When the tin–silicon complex (SnHf–SiHf) in monoclinic hafnium oxide in P2_1/c, monoclinic (lowest formation energy configuration for each q) is calculated with HSE06 (remark: not checked against measurements), the (+/0) CTL above the VBM is 0.79 eV, the dε(+1/0)/dP, referenced to the VBM is -11 meV/GPa and the pressure dependence of the (+1/0) level depth below EC, d(EC − ET)/dP is 11 meV/GPa.

When phosphorus on the oxygen site (PO) in monoclinic gallium oxide (on O bonded to 3 Ga at 1.91 Å on average, magnetization 0 μB per cell at charge +3 and 1 μB per cell at charge +2, not the lowest-energy form at charge +3) is calculated with HISS (remark: it has rearranged away from the named sites; one charge is never the lowest (negative U); this method missed its lab check), the (3+/2+) CTL above the VBM is 3.50 eV and the (3+/2+) CTL below the CBM is 1.89 eV.

We ran G0W0 from r2SCAN + r2SCAN+rVV10 relaxation energies on a Bi atom occupying an Al lattice site in Al4Sb3As in P-43m (ordered phase of the alloy) (remark: spin-orbit coupling matters here, and is left out; not converged with the cell's size; not checked against measurements) and found that its (+/0) CTL above the VBM is 0.66 eV.

When potassium in an interstitial position (K_i) in MgZnSe2 in P-4m2, tetragonal (ordered alloy) is calculated with G0W0 from r2SCAN + r2SCAN+rVV10 relaxation energies (remark: the carriers may be the host's own; a lower state may be missing; the host's gap may be too narrow; not converged with the cell's size; not checked against measurements), the (+/0) CTL above the VBM is 3.06 eV.

When tantalum in an interstitial position (Ta_i) in corundum (alumina) (total magnetic moment 1 μB for q = 0 and 2 μB for q = -1, metastable configuration at q = 0) is calculated with r2SCAN (remark: one charge is never the lowest (negative U); the spin is unsure; this method missed its lab check), the (0/-) CTL above the VBM is 6.56 eV and the (0/-) CTL below the CBM is 0.59 eV.

We ran rev-vdW-DF2 on an adatom of Al on free-standing puckered monolayer GeS (remark: the same atoms are lower as another defect; such values missed their lab check) and found that its (+/0) CTL above the VBM is 1.09 eV, its (+/0) CTL below the CBM is 0.56 eV and its CTL (+1/0) w.r.t. vacuum is -4.06 eV.

We ran DD-RSH-CAM + a hydrogenic model with r2SCAN's band mass on cadmium on the gallium site (CdGa) in Ga7AlAs8 in F-43m, cubic (ordered alloy, 24g Wyckoff site, 4-fold As coordination, average bond length 2.46 Å) (remark: spin-orbit coupling matters here, and is left out; this method missed its lab check) and found that its (0/-) CTL above the VBM is 0.04 eV and its (0/-) CTL below the CBM is 1.67 eV.

We ran r2SCAN+rVV10 on Sb adsorbed on free-standing monolayer 1T-ZrS2 (remark: such values missed their lab check) and found that its (2+/+) CTL above the VBM is 0.66 eV, its (2+/+) CTL below the CBM is 0.88 eV, its CTL (+2/+1) w.r.t. vacuum is -6.14 eV, its (+/0) CTL above the VBM is 1.23 eV, its (+/0) CTL below the CBM is 0.31 eV and its CTL (+1/0) w.r.t. vacuum is -5.57 eV.

We ran DD-r2SCAN on carbon on the lanthanum site (CLa) in hexagonal lanthanum oxide in P-3m1, trigonal (N↑ − N↓ equivalent to 0 μB at q = +1 and 1 μB at q = 0) (remark: one charge is never the lowest (negative U)) and found that its (+/0) CTL above the VBM is 5.20 eV and its (+/0) CTL below the CBM is 0.83 eV.

When barium on the zirconium site (BaZr) in m-zirconia (N↑ − N↓ equivalent to 1 μB at q = -1 and 0 μB at q = -2) is calculated with r2SCAN (remark: one charge is never the lowest (negative U); this method missed its lab check), the (-/2-) CTL above the VBM is 0.83 eV and the (-/2-) CTL below the CBM is 3.32 eV.

When an extra Ir in BPSG doped at 3 B and 2 P per 14 Si (mean of per-cell minimum-energy sites) is calculated with r2SCAN+rVV10 on r2SCAN geometries (remark: not checked against measurements; the glass is a bond-switching model; inside a band), the (3+/2+) CTL above the VBM is -0.34 eV.

When gold in an interstitial position (Au_i) in cubic zinc telluride is calculated with DD-RSH-CAM (remark: a lower state may be missing; spin-orbit coupling matters here, and is left out; less sure for a partly filled d or f shell; a charge may not be stable; this method missed its lab check), the (+/0) CTL above the VBM is 1.98 eV, the (+/0) CTL below the CBM is 0.82 eV, the (0/-) CTL above the VBM is 2.16 eV and the (0/-) CTL below the CBM is 0.65 eV.

When lead on the gallium site (PbGa) in luzonite Ga3AlAs4 (ordered alloy) is calculated with HSE06 (remark: spin-orbit coupling matters here, and is left out; a charge may not be stable; this method missed its lab check), the (0/-) CTL above the VBM is 1.67 eV and the (0/-) CTL below the CBM is 0.01 eV.

We ran r2SCAN on interstitial H in h-BN in P63/mmc (net spin 0 μB at charge +1 and 1 μB at charge 0) (remark: one charge is never the lowest (negative U); this method missed its lab check) and found that its (+/0) CTL above the VBM is 2.90 eV and its (+/0) CTL below the CBM is 1.89 eV.

We ran HISS on the hydrogen–carbon complex (H_i–C_O) in HZO in Pc, monoclinic (O site, 1 Hf + 2 Zr neighbours at a mean 2.11 Å, net moment 0 μB at charge +3 and 1 μB at charge +2, metastable form at charge +2) (remark: it has rearranged away from the named sites; one charge is never the lowest (negative U); this method missed its lab check) and found that its (3+/2+) CTL above the VBM is 3.69 eV and its (3+/2+) CTL below the CBM is 2.81 eV.

We ran r2SCAN+rVV10 with spin–orbit coupling on zinc substituted on the Sn sublattice and paired with a neighbouring S vacancy in free-standing 1T-SnS2 monolayer (remark: one charge is never the lowest in HSE06 (negative U); such values missed their lab check) and found that its (+/0) CTL above the VBM is 0.14 eV, its (+/0) CTL below the CBM is 1.81 eV and its CTL (+1/0) w.r.t. vacuum is -6.97 eV.